zinc-blende aluminum phosphide, interstitial K atom (K_i); r²SCAN; Bader charge on K for defect charge state q = +1: 0.54 e